Computed values

r2SCAN run on RuMgSbO6 (P4_2nm, no. 102) finished: ab-plane hole mass = 4.9 m0, effective mass of holes in the c direction = 5.8 m0
r2SCAN+rVV10 run on C12H12N2O4 (P-1) finished: hole effective mass at 12° from [1−10] = 15 m0, hole effective mass at 22° from [11−1] = 38 m0
r2SCAN run on Bi3B7O12 (P-1, no. 2) finished: effective hole mass along a direction 6 degrees from the crystallographic b axis = 0.42 m0, hole effective mass at 13° from the a* axis = 3.9 m0
r2SCAN+rVV10 run on GaAgTeSe (I2_12_12_1, no. 24) finished: effective mass of holes in the c direction = 0.50 m0, a-axis hole effective mass = 0.55 m0, effective mass of holes in the b direction = 0.76 m0
r2SCAN+rVV10 run on cesium gold chloride Cs2AuCl (Cmcm, no. 63) finished: effective mass of holes in the c direction = 0.32 m0, a-axis hole effective mass = 0.37 m0
r2SCAN run on CdTiS3O12 (R3c, no. 161) finished: ab-plane hole mass = 23 m0, effective mass of holes in the c direction = 6.6 m0
r2SCAN run on barium metaantimonate (Fddd, no. 70) finished: effective mass of holes in the b direction = 2.5 m0, effective mass of holes in the c direction = 3.5 m0, a-axis hole effective mass = 3.7 m0
r2SCAN+rVV10 run on CdAlSbSe (R3m) finished: ab-plane hole mass = 0.31 m0, effective mass of holes in the c direction = 1.9 m0
r2SCAN run on NbSrAsO6 (P312, no. 149) finished: ab-plane hole mass = 13 m0, effective mass of holes in the c direction = 5.5 m0
r2SCAN run on lithium zinc fluoride LiZnF3 (R3c, no. 161) finished: ab-plane hole mass = 3.4 m0, effective mass of holes in the c direction = 2.4 m0
r2SCAN+rVV10 run on C2H6N2O (P2_1/c, no. 14) finished: effective mass of holes in the b direction = 1.9 m0, hole effective mass at 2° from [101] = 11 m0, hole effective mass at 22° from the a* axis = 15 m0
r2SCAN+rVV10 run on CeCs2S2Br2 (I4/mmm, no. 139) finished: ab-plane hole mass = 0.48 m0